Computed values

Compound & Space group & System & Functional & Remark & Result \\
\hline
α-Al$_{2}$O$_{3}$ & - & substitutional N impurity at the O site next to a substitutional C impurity at the Al site (NO–CAl), charge +1, spin 1/2, about C1 symmetry, nucleus: O with 3 Al at 1.80 to 1.93 Å, 2.49 Å from the atom with the most spin & HSE06 & this charge is never the stable one & isotropic hyperfine parameter a for ¹⁷O -40.1 MHz; ¹⁷O axial hyperfine parameter b with A∥ = a + 2b -37.2 MHz; e²qQ/h for ¹⁷O 1.65 MHz; η$_{Q}$ 0.39; net unpaired spin inside the atomic Voronoi polyhedron 0.221 electrons; l = 0 projected spin population in the atom's PAW sphere 0.007 electrons \\
quartz (SiO$_{2}$) & P3$_{2}$21 & substitutional Nb impurity at the Si site (NbSi), charge 0, spin 1/2, about C2 symmetry, nucleus: O with 2 Si at 1.61 Å, 4.26 Å from the atom with the most spin, mean of 2 alike & r²SCAN on HSE06 geometries & in a test radical the isotropic part was over 25% off the all-electron value & isotropic hyperfine parameter a for ¹⁷O -0.93 MHz; ¹⁷O axial hyperfine parameter b with A∥ = a + 2b -0.17 MHz \\
MgO & - & substitutional P impurity at the O site (PO), charge +2, spin 1/2, about C2 symmetry, nucleus: O with 6 Mg at 2.09 to 2.18 Å, 2.84 Å from the atom with the most spin, mean of 2 alike & HSE06 & this charge is never the stable one & isotropic hyperfine parameter a for ¹⁷O -10.5 MHz; ¹⁷O axial hyperfine parameter b with A∥ = a + 2b -6.09 MHz; e²qQ/h for ¹⁷O -0.99 MHz; η$_{Q}$ 0.67; net unpaired spin inside the atomic Voronoi polyhedron 0.036 electrons; l = 0 projected spin population in the atom's PAW sphere 0.002 electrons \\
HfZrO$_{4}$ & Pc & substitutional Ga impurity at the Hf site (GaHf), polar orthorhombic phase, Hf and Zr in alternate (001) planes, charge -2, spin 1/2, about C1 symmetry, nucleus: O with 1 Hf at 2.01 Å, 1 Zr at 2.10 Å and 1 Ga at 2.12 Å, 2.12 Å from the atom with the most spin & DD-PBE0 on HSE06 geometries & this charge is never the stable one & isotropic hyperfine parameter a for ¹⁷O -56.7 MHz; ¹⁷O axial hyperfine parameter b with A∥ = a + 2b -6.03 MHz; e²qQ/h for ¹⁷O 1.99 MHz; net unpaired spin inside the atomic Voronoi polyhedron 0.048 electrons \\
rutile GeO$_{2}$ & - & Ge monovacancy next to a substitutional F impurity at the O site (VGe–FO), charge -2, spin 1/2, about Cs symmetry, nucleus: O with 2 Ge at 1.77 to 1.78 Å, 2.79 Å from the atom with the most spin, mean of 2 alike & HSE06 & - & isotropic hyperfine parameter a for ¹⁷O -6.78 MHz; ¹⁷O axial hyperfine parameter b with A∥ = a + 2b -3.19 MHz; net unpaired spin inside the atomic Voronoi polyhedron 0.017 electrons; l = 0 projected spin population in the atom's PAW sphere 0.001 electrons; local p-channel spin population (PAW-sphere projection) 0.015 electrons \\
monoclinic ZrO$_{2}$ & P2$_{1}$/c & substitutional Al impurity at the Zr site (AlZr), charge 0, spin 1/2, about C1 symmetry, nucleus: O with 3 Zr at 2.05 to 2.20 Å, 2.77 Å from the atom with the most spin & PBEsol on HSE06 geometries & a lower, rearranged state exists & isotropic hyperfine parameter a for ¹⁷O -6.16 MHz; ¹⁷O axial hyperfine parameter b with A∥ = a + 2b -10.5 MHz; net unpaired spin inside the atomic Voronoi polyhedron 0.067 electrons \\
beta-Ga$_{2}$O$_{3}$ & C2/m & substitutional As impurity at the O site (AsO), charge +2, spin 1/2, on the O site with 3 Ga at a mean 1.91 Å, about C1 symmetry, nucleus: O with 4 Ga at 1.89 to 2.14 Å, 3.03 Å from the atom with the most spin & PBEsol on HSE06 geometries & this charge is never the stable one & isotropic hyperfine parameter a for ¹⁷O -14.9 MHz; ¹⁷O axial hyperfine parameter b with A∥ = a + 2b -5.72 MHz; e²qQ/h for ¹⁷O -2.60 MHz; net unpaired spin inside the atomic Voronoi polyhedron 0.039 electrons \\
monoclinic HfO$_{2}$ & - & Co interstitial (Co$_{i}$), charge +2, spin 1/2, about Ci symmetry, nucleus: O with 4 Hf at 2.16 to 2.27 Å, 2.61 Å from the atom with the most spin, mean of 2 alike & r²SCAN on HSE06 geometries & in a test radical the isotropic part was over 25% off the all-electron value & isotropic hyperfine parameter a for ¹⁷O -19.0 MHz; ¹⁷O axial hyperfine parameter b with A∥ = a + 2b -5.07 MHz \\